Calculated properties

compound; space group; method; average volume per atom [Å³/atom]
2H-GaSb; -; PBEsol; 28.6
rhombohedral Al₂PAs; R3m; LDA; 21.1